DFT results

With r2SCAN+rVV10, we obtain for La2Pd2O5 (110) (P42/m) covered by MoS2 (0001) (R3m) a work of interfacial separation of 0.66 J m-2, a smallest cross-interface atomic separation of 2.77 angstrom and an interface dipole Δ of 1.15 eV.